First-principles data

According to DFT (PBEsol), thallium substituting for gallium in hexagonal Ba₅Ga₂Al₃Sn in P-6m2 (1 in 6) has a density of states within about 0.4 eV of the Fermi energy of 0.499 states/eV per atom.